HSE06-D3(BJ)//r2SCAN+rVV10 run on a-HfO2 (6.7 OH/nm²), reaction O-H* + Hf(OtBu)4 → O-Hf(OtBu)3* + tBuOH (Hf(OtBu)4 = tetrakis(tert-butoxo)hafnium) at a full inhibitor layer of butanethiol (bound by BuSH + OH* → C4H9S* + H2O; 3.3 per nm²), less one molecule per cell,, 1.19 nm² cell (remark: not checked against measurements; an unconfirmed saddle; one patch of a glass that a learned potential made) finished: saddle-point energy relative to the isolated reactants = -0.65 eV, TS energy on the inhibited surface relative to that on the uninhibited surface, each at its best site = 1.48 eV